DFT results

## In (I4/mmm), (001) slab
DFT (r2SCAN) results
surface energy per unit area: 0.3 J m-2
lab value: In (I4/mmm): mean surface energy = 0.63 J/m² (generally measured just below melting point)

## Ag8Mg16Ga7SnPS31 (Cm)
r2SCANh results
theoretical bandgap energy: 1.8 eV

## Ti<sub>2</sub>Tl<sub>2</sub>C (P-3m1)
r2SCAN+rVV10 results
ρ: 10.00 g/cc
atomisation energy per atom: 4.88 eV atom⁻¹
DOS at the Fermi level: 0.534 per eV per atom

## Rb<sub>2</sub>ZnH<sub>4</sub> (Pnma), (001) slab
DFT (r2SCAN) results
surface energy per unit area: 0.2 J m-2

## GaAlN<sub>2</sub> (P3m1), (01-13) slab
DFT (r2SCAN) results
surface energy per unit area: 2.7 J m-2

## Nb2Te3SeI4 (P1)
r2SCAN+rVV10 results
ρ: 5.83 g/cc
energy above the convex hull of competing phases: 26 meV per atom
atomisation energy per atom: 3.49 eV atom⁻¹

## NiRh<sub>3</sub> (Pm-3m)
DFT (r2SCAN) results
bulk modulus B: 255 GPa

## Cr<sub>5</sub>Al<sub>8</sub> (I4/m)
DFT (r2SCAN) results
maximum atomic magnetic moment μ<sub>max</sub>: 3.04 Bohr magnetons
saturation magnetization: 0.00 T
magnitude of the spin polarisation P at the Fermi energy: 0.00 %